Computed values

Crystal; Symmetry; Case; Method; Result
SrIrF6·2H2O; P21/c; 193Ir Mössbauer spectrum; r²SCAN; "quadrupole splitting (Ir) -6.63 mm/s; field gradient Vzz (Ir) -43.0 ×10²¹ V/m²; field gradient's asymmetry (Ir) 0.05"
Ca2Pd3AuSn4; P-4m2; 197Au Mössbauer spectrum; r²SCAN; "quadrupole splitting (Au) 0.35 mm/s; field gradient Vzz (Au) 3.28 ×10²¹ V/m²; field gradient's asymmetry (Au) 0.00"